With BEEF-vdW, we obtain for a (1 0 1)-oriented tetragonal cobalt thallium selenide Co2TlSe2 surface (space group I4/mmm, no. 139) (7.3 Å slab) an E_vac − EF of 4.3 eV.
With AM05, we obtain for MnPd10 (space group C2/m) a magnetic moment per atom of 0.5 μB per atom.